Calculated properties

atomic H adsorbed on Ru(0001) precovered with 1.9 dmbd per nm², 1.59 nm² cell, dmbd: 2,3-dimethylbutadiene
functional: rev-vdW-DF2
remark: this method missed its lab check on clean surfaces
formation energy (against H2(g)): -0.63 eV